DFT results

According to r²SCAN, La2Ni3Zn [Fmmm] has a modulus of rigidity of 11.2 GPa, an E of 32.2 GPa, a ν of 0.43, a ρ_calc of 7.19 g/cm^3, a bulk modulus (K) of 79.6 GPa and a universal anisotropy of 1.5.
According to r2SCAN+rVV10, C4H12Cl2CoN20 [P4nc] has a number of 3d electrons per cobalt atom in filled states of 7.5, a DOS-weighted average of E − E_VBM over occupied Co 3d states of -1.03 eV, a number of 2p electrons per carbon atom in filled states of 1.6, a DOS-weighted average of E − E_VBM over occupied C 2p states of -6.99 eV, a number of 2p electrons per nitrogen atom in filled states of 3.1 and a DOS-weighted average of E − E_VBM over occupied N 2p states of -5.68 eV.
According to r²SCAN, La2Pt4Ga3Sn [P-4m2] has an enthalpy of formation of -1.05 eV atom⁻¹.
At the r²SCAN level, Rb3Nd(BO3)2 [P-3m1] shows an enthalpy of formation of -2.61 eV atom⁻¹.
According to r²SCAN, Sr2Ni2Rh [Immm] has a Sr-4d N(EF) per eV per Sr atom of 0.20, a Ni-3d N(EF) per eV per Ni atom of 0.50 and a Rh-4d N(EF) per eV per Rh atom of 0.63.
According to r²SCAN, ScZrS [P4/nmm] has a C_abs/V of a small sphere in water (400–700 nm) of 22 μm²/μm³ and a C_abs/V of a small sphere in water (700–1350 nm) of 8.9 μm²/μm³.
At the r²SCAN level, Mn2Fe [P-62m] shows a reflectivity for light of wavelength 450 nm of 55 %, a reflectivity for light of wavelength 550 nm of 59 %, a reflectivity for light of wavelength 633 nm of 59 % and a reflectivity for light of wavelength 650 nm of 59 %.
At the r2SCAN+U+rVV10 level, VN2F4 [P2/m] shows a C11 of 19.6 GPa, a C12 of 7.2 GPa, a C13 of 5.2 GPa, a C22 of 133 GPa, a C23 of 2.7 GPa and a C33 of 15.4 GPa.
According to r²SCAN, Nb12Ge3As [Pmmm] has an average QTAIM charge of Nb of 0.40 e, an average QTAIM charge of Ge of -1.16 e and an average QTAIM charge of As of -1.30 e.
According to r²SCAN, Y2ZrCu4Si4 [Immm] has a NN Cu–Si separation of 2.38 angstrom, a NN Zr–Si separation of 2.83 angstrom and a NN Y–Cu separation of 2.90 angstrom.
According to r²SCAN, CsNaHfF6 [P-31c] has an E_above_hull of 29 meV/atom, an atomisation energy per atom of 5.15 eV atom⁻¹, a ρ_calc of 3.99 g/cm^3 and an energy of formation including the spin-orbit interaction of -3.660 eV atom⁻¹.
According to r²SCAN, Sc2HfFe [Cmcm] has a modulus of the Hf atomic spin moment with SO coupling of 0.23 μ_B and a modulus of the Fe atomic spin moment with SO coupling of 1.85 μ_B.
At the r2SCAN+rVV10 level, ordered Ca3SbAs0.5P0.5 [P21/c] shows a Pugh's ratio B/G of 1.94, a longitudinal acoustic velocity of 4.70 km/s, a shear-wave speed cs of 2.59 km/s, an average acoustic velocity of 2.89 km/s, a Debye temperature TD of 274 K and a κL,min of 0.56 W m⁻¹ K⁻¹.
According to r2SCAN+U+rVV10, CuMg2Cl6 [C2/m] has an E_above_hull of 27 meV/atom and a ρ_calc of 2.78 g/cm^3.
According to r2SCAN+U, TlPu2Br6 [P-31m] has a fully spin-polarised energy range at the top of the valence band of 2.84 eV and an energy separation between the spin-up and spin-down conduction band minima of 1.57 eV.
At the r²SCAN level, Fe2PdPt6 [C2/m] shows a NN Fe–Pt separation of 2.69 angstrom, a NN Pd–Pt separation of 2.71 angstrom and a Pt–Pt nearest-neighbor distance of 2.71 angstrom.